{"compound": "CuVP2O8", "space_group": "P21/m, #11", "method": "r²SCAN", "slope of Eg versus pressure [meV/GPa]": -22.6, "calculated volumetric deformation potential of the energy gap [eV]": 1.09, "calculated slope of the minimum direct gap vs. ln(V/V0) [eV]": 0.97, "log-log slope of magnetic moment versus volume": -0.01, "B [GPa]": 48.3}